At the r²SCAN level, the (100) surface of CsSO3F (P21/c) (ending in F over O) shows a tensile surface stress τ averaged over in-plane directions of 0.1 N/m.
According to r²SCAN, the (100) face of cubic double perovskite Rb2KBiF6 (top layer half a plane of Rb, then F) has a tensile surface stress τ averaged over in-plane directions of -0.1 N/m.
At the r2SCAN+rVV10 level, the (001) face of sodium tetraiodoindate (NaInI4) (P21/c, no. 14) (top layer I, then I and Na) shows a tensile surface stress τ averaged over in-plane directions of 0.0 N/m.
At the r²SCAN level, the (001) face of Pd4Si (Cmmm, no. 65) (top layer half a plane of Pd, then Pd2Si) shows a tensile surface stress τ averaged over in-plane directions of 1.5 N/m.
At the r²SCAN level, the (51-1) face of Fe8Al2Si (C2/m, no. 12) (top layer Fe8Al2Si, then Fe8Al2Si) shows a tensile surface stress τ averaged over in-plane directions of 1.9 N/m.
At the r²SCAN level, the (100) face of FeCo5Al6 (Cmmm, no. 65) (top layer FeCo5Al6, then FeCo5Al6) shows a tensile surface stress τ averaged over in-plane directions of 0.9 N/m.
At the r²SCAN level, the (021) surface of Zr3Fe2Si3 (Cmcm) (ending in Zr over Si) shows a tensile surface stress τ averaged over in-plane directions of 0.0 N/m.
According to r²SCAN, the (001) face of CaMgAg (Pnma, no. 62) (top layer Ca, then Ag) has a tensile surface stress τ averaged over in-plane directions of 0.1 N/m.
At the r²SCAN level, the (010) face of PdAuF4 (C2/c, no. 15) (top layer half a plane of Au, then 2 F) shows a tensile surface stress τ averaged over in-plane directions of -0.6 N/m.
At the r²SCAN level, the (001) face of CrB-type tantalum monoboride (top layer TaB, then TaB) shows a tensile surface stress τ averaged over in-plane directions of 2.8 N/m.
According to r²SCAN, the (111) face of L12 TaRh3 (Pm-3m, no. 221) (top layer TaRh3, then TaRh3) has a tensile surface stress τ averaged over in-plane directions of 1.8 N/m.
According to r²SCAN, the (100) face of Sr21In8Pb7 (Fm-3m, no. 225) (top layer Pb, then 4 In) has a tensile surface stress τ averaged over in-plane directions of -0.2 N/m.
At the r²SCAN level, the (001) face of SrSiS3 (C2/m, no. 12) (top layer SrS3, then 2 Si) shows a tensile surface stress τ averaged over in-plane directions of 0.3 N/m.
According to r²SCAN, the (10-1) face of NaPTeO5 (P-1, no. 2) (top layer Na, then O) has a tensile surface stress τ averaged over in-plane directions of -0.4 N/m.
At the r2SCAN+rVV10 level, the (11-20) face of CuPt-ordered InSb0.5As0.5 (top layer In2SbAs, then In2SbAs) shows a tensile surface stress τ averaged over in-plane directions of 0.6 N/m.
At the r²SCAN level, the (111) face of Co2VAl (Fm-3m, no. 225) (top layer half a plane of Al, then Co) shows a tensile surface stress τ averaged over in-plane directions of 2.1 N/m.
According to r2SCAN+rVV10, the (110) face of ordered Sn0.25Ge0.75Te (Pmn21, no. 31) (top layer half a plane of Te, then Ge) has a tensile surface stress τ averaged over in-plane directions of 0.0 N/m.
At the r2SCAN+rVV10 level, the (100) face of Ba2TiAs3 (Cmcm, no. 63) (top layer BaAs, then TiAs) shows a tensile surface stress τ averaged over in-plane directions of 0.7 N/m.
According to r²SCAN, the (001) face of Sc3Pt2Ga4 (C2/m, no. 12) (top layer Ga, then Sc) has a tensile surface stress τ averaged over in-plane directions of 1.5 N/m.
At the r²SCAN level, the (001) face of ScSe2 (C2/m, no. 12) (top layer Se, then ScSe) shows a tensile surface stress τ averaged over in-plane directions of 0.3 N/m.
At the r²SCAN level, the (001) surface of La5Ru2Sn (I4/mcm) (ending in half a plane of Sn over 2 La) shows a tensile surface stress τ averaged over in-plane directions of 0.3 N/m.
According to r²SCAN, the (10-10) face of silicon(IV) oxide (SiO2) (P6322, no. 182) (top layer half a plane of O, then Si2O) has a tensile surface stress τ averaged over in-plane directions of 0.6 N/m.
According to r²SCAN, the (10-1) surface of NiPdSi2 (P21/m) (ending in Si over Si and NiPd) has a tensile surface stress τ averaged over in-plane directions of 3.1 N/m.
According to r2SCAN+rVV10, the (001) surface of Sr3Ag4Sb4 (Immm) (ending in half a plane of SrSb2 over Sr) has a tensile surface stress τ averaged over in-plane directions of 0.8 N/m.
At the r2SCAN+rVV10 level, the (101) face of In4As3Te (I-42m, no. 121) (top layer half a plane of As, then In) shows a tensile surface stress τ averaged over in-plane directions of 1.4 N/m.
According to r²SCAN, the (011) face of Zr6O2N (Pnnm, no. 58) (top layer Zr2O, then Zr2N) has a tensile surface stress τ averaged over in-plane directions of 1.3 N/m.
At the r²SCAN level, the (100) face of Ca4InO5 (I4/m, no. 87) (top layer half a plane of InO, then CaO) shows a tensile surface stress τ averaged over in-plane directions of 1.3 N/m.
According to r²SCAN, the (100) face of ordered Ge0.25Si0.75 (P-4m2, no. 115) (top layer half a plane of Si, then GeSi) has a tensile surface stress τ averaged over in-plane directions of -0.3 N/m.
At the r²SCAN level, the (001) face of Sr2PtGe (P21/m, no. 11) (top layer Sr, then Pt) shows a tensile surface stress τ averaged over in-plane directions of 0.9 N/m.
At the r²SCAN level, the (110) face of cubic Laves phase GdFe2 (top layer half a plane of Fe, then GdFe) shows a tensile surface stress τ averaged over in-plane directions of 1.0 N/m.
At the r²SCAN level, the (110) face of Ti5CuSb2 (I4/mcm, no. 140) (top layer half a plane of Ti2Sb2, then 2 Ti) shows a tensile surface stress τ averaged over in-plane directions of 2.4 N/m.
At the r²SCAN level, the (101) surface of Na2PdCl4 (P4/ncc) (ending in Cl over Cl) shows a tensile surface stress τ averaged over in-plane directions of 0.1 N/m.